| crystal | space group | functional | vacuum level difference across the freestanding monolayer [eV] |
|---|---|---|---|
| Bi2OTe2 | P4/nmm | r2SCAN+rVV10 | 0.00 |
| As2Te2S | R-3m | r2SCAN+rVV10 | 0.00 |
| rhombohedral Sb2Te3 | R-3m | r2SCAN+D4 | 0.00 |
| 1T-ZrSe2 | P-3m1 | r2SCAN+D4 | 0.00 |
| Mg2In2Se5 | P-3m1 | r2SCAN+rVV10 | 0.00 |
| As2Te2Se | R-3m | optB86b-vdW | 0.00 |
| Bi2TeS2 | R3m | r2SCAN+rVV10 | 0.87 |
| Ge2SeS | Pmc21 | r2SCAN+D4 | 0.00 |
| monoclinic GaTe | - | vdW-DF3-opt2 | 0.00 |
| InAsSe | Pnma | r2SCAN+rVV10 | 0.00 |
| As2SeS2 | R-3m | optB86b-vdW | 0.00 |
| alpha-SnSe | - | r2SCAN+rVV10 | 0.00 |